Computed values

crystal  system  functional  remark  result
solid Ge3NH9 (SMILES [GeH3][N]([GeH3])[GeH3])  molecular crystal, P-1 symmetry, primitive-cell Z = 2, hypothetical structure with the Si analogue as template  rev-vdW-DF2  this method missed its lab check on differences between like compounds; this functional's sublimation energies depend on the pseudopotentials  sublimation energy excluding zero-point and thermal contributions 52.1 kJ/mol; enthalpy of sublimation at 298 K 46.8 kJ/mol; negative of the intermolecular lattice energy 54.0 kJ/mol; energy of the gas-phase optimised molecule relative to the isolated molecule in its crystal conformation -1.9 kJ/mol
solid-phase RhF6  molecular crystal, space group Pnma, 4 formula units per primitive cell, hypothetical packing copied from the Ir analogue  r2SCAN-D4//rev-vdW-DF2  the same calculation in rev-vdW-DF2 missed its lab check on differences between like compounds  sublimation energy excluding zero-point and thermal contributions 45.8 kJ/mol; enthalpy of sublimation at 298 K 40.8 kJ/mol; D4 vdW part of the vibrationless sublimation energy 22.5 kJ/mol
solid Ga(C3H9As)I3 (C3H9As has SMILES C[As](C)C)  molecular crystal, space group P-1  r2SCAN-D4//rev-vdW-DF2  the same calculation in rev-vdW-DF2 missed its lab check on differences between like compounds  sublimation energy excluding zero-point and thermal contributions 99.8 kJ/mol; enthalpy of sublimation at 298 K 95.4 kJ/mol; D4 vdW part of the vibrationless sublimation energy 54.4 kJ/mol
solid Mo(C9H15N2Si)2O2 (C9H15N2Si has SMILES Cc1cccc([N-][Si](C)(C)C)n1)  molecular crystal, space group P21/c, Z = 4 in the primitive cell  r2SCAN+rVV10//rev-vdW-DF2  the same calculation in rev-vdW-DF2 missed its lab check on differences between like compounds  sublimation energy excluding zero-point and thermal contributions 168.4 kJ/mol; latent heat of sublimation at 298 K, estimated by subtracting 2RT from the static energy 163.4 kJ/mol